First-principles data

Li2TaNbO6 (P4/m), at 6 GPa
functional: HSE06@PBE
calculated band gap E$_g$: 3.98 eV

HfZr2N3 (Immm), +2% biaxial strain in the (100) plane, other dimensions held
functional: r2SCAN
nearest-neighbor distance averaged over all atoms: 2.291 Å
shortest center-to-vertex distance in the N coordination polyhedron: 2.262 Å
longest N bond length in the first coordination shell: 2.341 Å